At the HSE06 on r2SCAN geometries level, an O atom (bonded to 3 Ga; 3.73 Å from the defect) at interstitial H (charge -1; as H on metal; nearest metals Ga at 1.6 Å, Ga at 2.0 Å, Ga at 3.1 Å, Ga at 3.6 Å and Ga at 3.6 Å) in non-crystalline Ga₂O₃ (remark: such values missed their lab check; a learned potential made the glass; usually not the lowest form at this charge) shows a C_Q(¹⁷O) of 6.37 MHz. At the r²SCAN level, an H interstitial near the HfO₂/GaN(0001) interface (0.1 Å into the GaN from interface 2, the N face, (000-1), of GaN against HfO2, bonded to 1 N at charge +1, bonded to 3 Hf at charge -1) (remark: one site in one model; includes a wider rearrangement of the stack; the H stays a proton, with its electrons on the stack's own atoms; not converged with the cell's size; the same calculation in HSE06 missed its lab check) shows an effective Hubbard correlation energy U of the defect at charge 0 of -2.54 eV. At the HSE06 ΔSCF on r2SCAN+rVV10 geometries level, a Hf atom (in Cl2Hf; bonded to 2 Cl, and to 4 O of the surface) of the adsorbed product of the step O-H* + O-HfCl3* → (O)2HfCl2* + HCl (earlier: HfCl4 binds at O-H and loses Cl as HCl) on amorphous HfO2 with 6.7 OH per nm² (coverage 0.84 per nm²) (remark: its lab check passed, but had no case like this; one small patch, and a learned potential made the glass; its calibration, in a metal, may not carry over; the product may have lower forms; less sure for a transition metal in a compound) shows a Hf 4f7/2 core ionization energy (relative to the vacuum level of the surface with no adsorbate, calibrated using one experimental peak) of 21.02 eV. According to r²SCAN, a free-standing (101) nanofilm (thickness 1.12 nm) of Al₂Cu (I4/mcm) (18 atomic layers, both faces Al-terminated and cut 0.34 Å above the next Cu layer, with 4.3 Cl atoms/nm² adsorbed in an ordered layer on the top face, 300 K, current along [1-1-1]) (remark: not checked against measurements) has a ballistic conductance per unit width for a Fermi level shift of -0.2 eV of 7.93 G₀/nm, a ballistic conductance per unit width for a Fermi level shift of -0.1 eV of 6.99 G₀/nm, a ballistic conductance per unit width for a Fermi level shift of +0.1 eV of 6.36 G₀/nm and a ballistic conductance per unit width for a Fermi level shift of +0.2 eV of 6.22 G₀/nm. According to PBEsol ΔSCF on r2SCAN geometries, the B-B pair (B_Be–B_Be) in wurtzite BeO (charge -2, atom: O with 1 B at 1.40 Å and 2 Be at 1.54 to 1.58 Å, 1.4 Å from the defect) (remark: such values missed their lab check) has a ΔEB(O 1s) relative to the perfect crystal of -2.04 eV. At the LDA level, La-doped wurtzite ZnO with La on 8.33% of cation sites and charge-compensating vacancies on 4.17% of cation sites (stress-free, one quasi-random Zn42La4O48 cell, uniform polarization reversal through the layered hexagonal structure) (remark: not checked against measurements) shows an activation barrier for ferroelectric switching of 130.0 meV per formula unit, an E_reversed − E_initial (dopants fixed in place) of 18.0 meV per formula unit and a spontaneous polarization Ps (half the switched charge along c) of 90.3 μC cm⁻². According to optB88-vdW//rev-vdW-DF2, BH₂F on the (100) surface of rhodium (remark: the same calculation in rev-vdW-DF2 missed its lab check on binding energies; some starts fell apart, so it may be short-lived) has a Gibbs adsorption energy within the harmonic approximation at 200 °C and 10 Pa of 0.78 eV, a Gibbs adsorption energy within the harmonic approximation at 300 °C and 10 Pa of 0.95 eV and a Gibbs adsorption energy within the harmonic approximation at 400 °C and 10 Pa of 1.12 eV. At the LAK ΔSCF on r2SCAN geometries level, an O atom (neighbours Zn at 1.89 Å (which has 4 O), Zn at 1.95 Å (5 O), Zn at 2.05 Å (3 O), In at 2.11 Å (4 O); 2.52 Å from the defect) at an O vacancy holding one H (charge +1; as H on metal; the missing O was bonded to 2 In and 2 Zn; nearest metals Zn at 1.9 Å, In at 2.0 Å, Zn at 2.3 Å, In at 2.4 Å and Ga at 3.4 Å) in amorphous InGaZnO₄ generated with a cooling rate of 3 K/ps (remark: not checked against measurements; a learned potential made the glass; without the cell's charged background, about 0.2 eV higher per unit of positive charge) shows a XPS chemical shift ΔEb of the O 1s level relative to its mean in the defect-free film of 0.12 eV. At the r2SCAN ΔSCF on r2SCAN+rVV10 geometries level, a C atom (in a molecule with no bond to the surface; bonded to 2 H, O and C; one of 3 alike) of intact adsorbed (3-aminopropyl)triethoxysilane on hydroxylated α-Al₂O₃(0001) termination with 15.3 μ-OH/nm² (coverage 0.73 per nm²) (remark: not checked against measurements) shows a core-level C 1s binding-energy shift (relative to C bonded to 2 H, O and C in gaseous APTES) of -0.49 eV, an initial-state part of the C 1s shift (relative to C bonded to 2 H, O and C in gaseous APTES) of 0.35 eV and a final-state (screening) part of the C 1s shift (relative to C bonded to 2 H, O and C in gaseous APTES) of -0.84 eV. At the r²SCAN level, an O atom (bonded to 3 Ga; 2.79 Å from the defect) at an O vacancy holding two H (charge 0; as two H on metals; the missing O was bonded to 3 Ga; nearest metals Ga at 1.9 Å, Ga at 2.3 Å, Ga at 2.7 Å, Ga at 3.0 Å and Ga at 3.3 Å) in a-InGaO (In:Ga = 1:2) (remark: not checked against measurements; a learned potential made the glass; includes a lasting rearrangement of the glass; with the core hole its sign may differ) shows an initial-state oxygen 1s core-electron binding energy minus its mean value in the film without defects of -0.18 eV and an initial-state O 1s core-level shift (CLS) from the same atom's binding energy in the pristine structure of -0.13 eV. At the PBEsol on HSE06 geometries level, the Al-F pair (Al_Ti–F_O) in rutile (O₂Ti) (charge +1, spin 1/2, about C1 symmetry, nucleus: F with 1 Al at 1.92 Å and 2 Ti at 2.16 to 2.21 Å, part of the defect, 2.78 Å from the atom with the most spin) (remark: in a test radical the isotropic part was over 25% off the all-electron value) shows an a_iso(¹⁹F) of -6.53 MHz and a ¹⁹F dipolar hyperfine coupling T (A∥ = A_iso + 2T) of -0.23 MHz. According to RPBE on r2SCAN geometries, La on Ni's site in NiAl (Pm-3m) (remark: not checked against measurements; may not be converged with the cell's size) has a solution energy of La relative to bulk La and bulk Ni of 5.38 eV.